DFT results

AlMe2Cl adsorbed on β-Si3N4(0001) with 6.0 F and 6.0 NH per nm², molecularly adsorbed at 0.67 per nm² / r²SCAN+rVV10 (remark: not checked against measurements) / E(adsorbate/surface) − E(surface) − ½E([AlMe2Cl]2) -0.18 eV
AlMe3 adsorbed on AlN(10-10), with one OH on each top Al and one H on each top N, molecularly adsorbed at 1.08 per nm² / r²SCAN+rVV10 (remark: not checked against measurements; the surface is metastable, as it has a lower form) / adsorption energy with respect to half a free trimethylaluminium dimer -0.89 eV
atomic silicon on Cu(111), 2.0 Si/nm², most stable site / BEEF-vdW on rescaled rev-vdW-DF2 geometries (remark: the same calculation in rev-vdW-DF2 missed its lab check on pure metals) / adsorption energy (Si taken from solid Si, negative if exothermic) 0.81 eV
C/NiSi2(111) (Si-terminated surface), 2.0 C/nm², most stable site / r²SCAN+rVV10 on rescaled rev-vdW-DF2 geometries (remark: the same calculation in rev-vdW-DF2 missed its lab check on pure metals) / energy of adsorption per C atom from CH4 gas, releasing 2 H2 to the gas phase (negative for an exothermic reaction) 3.63 eV
bare GaAs(111)B-(2×2), reaction GaCl(g) → GaCl* (adsorption of a growth species), 1.66 nm² simulation cell / ωB97M-V//r²SCAN+rVV10 (remark: not checked against measurements; a bond of the slab itself opens) / adsorption energy E_ads (negative if bound) -0.88 eV
atomic B on the Rh(111) surface, 1.8 B atoms/nm², most stable site / r²SCAN+rVV10 on rescaled rev-vdW-DF2 geometries (remark: the same calculation in rev-vdW-DF2 missed its lab check on pure metals; the slab may have a lower magnetic state) / energy of adsorption per boron atom from BH3 gas with 3/2 H2 gas given off (negative for an exothermic process) -1.36 eV
H-covered InP(001)-2×2, reaction As2(g) → As2* (adsorption of a growth species), one H on each dimer, 1.39 nm² cell / rev-vdW-DF2//r²SCAN+rVV10 (remark: not checked against measurements) / adsorption energy E_ads (negative if bound) -0.85 eV
AlMe3 adsorbed on GaN(10-10), with one F on each top Ga and one H on each top N, coverage 1.01 per nm², intact / ωB97M-V//r²SCAN+rVV10 (remark: not checked against measurements; at best metastable, as a reacted form is lower in r2SCAN+rVV10) / adsorption energy with respect to half a free trimethylaluminium dimer -0.65 eV
atomic B on the Al-terminated θ-CuAl2(001) surface, 1.4 B/nm², most stable site / BEEF-vdW on rescaled rev-vdW-DF2 geometries (remark: the same calculation in rev-vdW-DF2 missed its lab check on pure metals) / energy of adsorption per boron atom from BH3 gas with 3/2 H2 gas given off (negative for an exothermic process) -0.01 eV
atomic P on the Ir(111) surface, 1.7 P atoms/nm², most stable site / r²SCAN+rVV10 on rescaled rev-vdW-DF2 geometries (remark: the same calculation in rev-vdW-DF2 missed its lab check on pure metals) / energy of adsorption per phosphorus atom from PH3 gas with 3/2 H2 gas given off (negative for an exothermic process) -2.41 eV
AlCl3 on bare beta-Ga2O3(010), molecularly adsorbed at 0.73 per nm² / r²SCAN+rVV10 (remark: not checked against measurements; the surface is metastable, as it has a lower form; at best metastable, as a reacted form is lower in r2SCAN+rVV10) / adsorption energy with respect to 1/2 Al2Cl6(g) -2.92 eV
clean GaP(110) slab, reaction GaCH3(g) → GaCH3* (adsorption of a growth species), computational cell spanning 1.25 nm^2 / RPBE//r²SCAN+rVV10 (remark: not checked against measurements) / adsorption energy (negative if bound) -1.29 eV